Computed values

crystal & symmetry & method & incompressibility [GPa] \\
\hline
Sc9Al3O2 (scandium aluminum oxide) & #164 & DFT-r2SCAN & 91 \\